Q: What does GGA-PBEsol give for Ga₃Rh (100) [P4₂/mnm, No. 136] (thickness t = 9.7 Å)?
A: The surface formation energy is 1.5 J/m^2.

Q: What does PET-OMAD-S (machine-learned potential) give for the (010) surface of SrMg3SnN4 [Cm] (5.2 Å film)?
A: The surface formation energy is 1.6 J/m^2.

Task: estimate the HSE12 result for the (010) surface of AgZnGaTe3 [Cm] (6.5 Å film) (remark: doubtful: it includes the strain energy of another functional's geometry).
Answer: surface formation energy 0.3 J/m^2

Task: estimate the MACE-MPA-0 (machine-learned potential) result for CuLaS₂ (112̄0) [P3m1, No. 156] (thickness t = 8.1 Å).
Answer: surface formation energy 0.5 J/m^2

Task: estimate the HSE06 result for PbSe₂ (110) [Pa3̄, No. 205] (thickness t = 7.6 Å) (remark: doubtful: it includes the strain energy of another functional's geometry).
Answer: surface formation energy 0.3 J/m^2

Q: What does PET-MAD-S 1.6 (machine-learned potential) give for MgKRbH₄ (100) [I4mm, No. 107] (thickness t = 4.1 Å)?
A: The surface formation energy is 0.4 J/m^2.

Task: estimate the GGA-PBEsol result for Sn₂PdLa (100) [Cmcm, No. 63] (thickness t = 4.5 Å).
Answer: surface formation energy 1.0 J/m^2

Q: What does r²SCAN give for ordered Mg₀.₅Cd₀.₅S₀.₇₅Te₀.₂₅ (112̄0) [R3m, No. 160] (thickness t = 10.5 Å)?
A: The surface formation energy is 0.4 J/m^2.

Q: What does GGA-PBEsol give for Ni₂Pt₂W (001) [C2/m, No. 12] (thickness t = 8.6 Å)?
A: The surface formation energy is 2.8 J/m^2.

Task: estimate the LDA result for the (110) surface of Sc5GeTe4 [I4/m] (12.9 Å film) (remark: doubtful: it includes the strain energy of another functional's geometry).
Answer: surface formation energy 0.7 J/m^2

Q: What does r²SCAN give for Sn₆In₅ (110) [C2/m, No. 12] (thickness t = 5.4 Å)?
A: The surface formation energy is 0.4 J/m^2.

Task: estimate the vdW-DF2 result for LuRbFr₂F₆ (110) [Fm3̄m, No. 225] (thickness t = 13.6 Å) (remark: doubtful: it includes the strain energy of another functional's geometry).
Answer: surface formation energy 0.4 J/m^2

Q: What does r²SCAN give for RhIr₄Nb₅ (101) [P4/mmm, No. 123] (thickness t = 11.2 Å)?
A: The surface formation energy is 2.8 J/m^2.

Task: estimate the SevenNet-0 (machine-learned potential) result for the (110) surface of NaGaO2 [I-42d] (5.5 Å film).
Answer: surface formation energy 1.0 J/m^2

Q: What does GGA-PBEsol give for the (100) surface of Mn2Fe5Co [I4mm] (3.9 Å film) (remark: doubtful)?
A: The surface formation energy is 2.8 J/m^2.

Task: estimate the PET-MAD-S 1.6 (machine-learned potential) result for orthorhombic IrSi (110) (thickness t = 5.6 Å).
Answer: surface formation energy 2.2 J/m^2

Q: What does optB88-vdW give for Sn₃IrLa (100) [I4mm, No. 107] (thickness t = 7.1 Å) (remark: doubtful: it includes the strain energy of another functional's geometry)?
A: The surface formation energy is 0.7 J/m^2.

Task: estimate the GGA-PBEsol result for IrYSi₃ (100) [I4mm, No. 107] (thickness t = 8.3 Å).
Answer: surface formation energy 1.4 J/m^2

Q: What does WC give for AlCuSeTe (010) [Cc, No. 9] (thickness t = 8.2 Å) (remark: doubtful: it includes the strain energy of another functional's geometry)?
A: The surface formation energy is 0.5 J/m^2.

Task: estimate the r²SCAN result for CoVGe (010) [Pnma, No. 62] (thickness t = 5.5 Å) (remark: doubtful).
Answer: surface formation energy 2.1 J/m^2

Task: estimate the MACE-MPA-0 (machine-learned potential) result for Pt₂Rh₇ (0001) [P3̄1m, No. 162] (thickness t = 13.2 Å).
Answer: surface formation energy 2.1 J/m^2

Q: What does r²SCAN+D3(BJ)-ATM give for Sc₂Se (100) [Pnma, No. 62] (thickness t = 7.2 Å)?
A: The surface formation energy is 1.1 J/m^2.

Q: What does BEEF-vdW give for CuAu₂Ti (110) [P4/mmm, No. 123] (thickness t = 8.4 Å) (remark: doubtful: it includes the strain energy of another functional's geometry)?
A: The surface formation energy is 1.2 J/m^2.

Q: What does HSE06 give for Mo₃CrC₂N₂ (112̄0) [P3m1, No. 156] (thickness t = 4.2 Å) (remark: doubtful: it includes the strain energy of another functional's geometry)?
A: The surface formation energy is 3.1 J/m^2.

Q: What does HSE06 give for Al₂Pt₂Ba (100) [P4/nmm, No. 129] (thickness t = 11.1 Å) (remark: doubtful: it includes the strain energy of another functional's geometry)?
A: The surface formation energy is 0.8 J/m^2.

Q: What does optB88-vdW give for the (100) surface of Nb3Ge2 [P4/mbm] (10.2 Å film) (remark: doubtful: it includes the strain energy of another functional's geometry)?
A: The surface formation energy is 2.1 J/m^2.

Task: estimate the r²SCAN result for the (001) surface of NiV2O6 [C2/c] (8.0 Å film).
Answer: surface formation energy 0.9 J/m^2

Q: What does vdW-DF-C09 give for the (100) surface of BaCoO3 [Cmcm] (11.4 Å film) (remark: doubtful: it includes the strain energy of another functional's geometry)?
A: The surface formation energy is 0.8 J/m^2.

Task: estimate the GGA-PBEsol result for AuNiMn₄N₂ (112̄0) [P6̄m2, No. 187] (thickness t = 7.0 Å).
Answer: surface formation energy 2.0 J/m^2

Q: What does r²SCAN give for ordered Ba₀.₅Ca₀.₅ (100) [P4/nmm, No. 129] (thickness t = 9.3 Å)?
A: The surface formation energy is 0.4 J/m^2.

Q: What does SevenNet-0 (machine-learned potential) give for the (110) surface of Fe3Ni8 [C2/m] (9.5 Å film)?
A: The surface formation energy is 2.2 J/m^2.

Task: estimate the r²SCAN+SOC result for SnAuAs (112̄0) [P3m1, No. 156] (thickness t = 9.8 Å) (remark: doubtful: it includes the strain energy of another functional's geometry).
Answer: surface formation energy 0.7 J/m^2